First-principles data

* carbon in Fd3̄m, defect pair of Ge on a lattice site and the vacancy (GeC–VC), charge +1, spin 1/2, about C2h symmetry, nucleus: C with 3 C at 1.51 to 1.52 Å and 1 Ge at 2.04 Å, 2.76 Å from the atom with the most spin, mean of 4 alike: DD-PBE0 on HSE06 geometries ¹³C isotropic hyperfine parameter a_iso 23.2 MHz, b(¹³C) (where A∥ = a + 2b) 8.47 MHz, ∫(ρ↑ − ρ↓) dV over the atom's Voronoi cell 0.070 electrons
* 3C-silicon carbide, Ru incorporated on the Si sublattice (RuSi), 3C polytype, charge +1, spin 1/2, about D2d symmetry, nucleus: C with 4 Si at 1.88 to 1.89 Å, 4.75 Å from the atom with the most spin, mean of 4 alike: PBEsol on HSE06 geometries ¹³C isotropic hyperfine parameter a_iso 3.51 MHz, b(¹³C) (where A∥ = a + 2b) 1.04 MHz, ∫(ρ↑ − ρ↓) dV over the atom's Voronoi cell 0.009 electrons